Calculated properties

Calculations on Ti4CrWAl4 [P4/m] with GGA-PBEsol yield an atomic volume of 15.9 Å³/atom.